We ran r2SCAN+D3(BJ) on monoclinic Sn₂PtSe₅S (space group Cm, no. 8) and found that its mixing energy relative to Sn₂PtS₆ and Sn₂PtSe₆ in the C2/m structure is 14.02 meV atom⁻¹.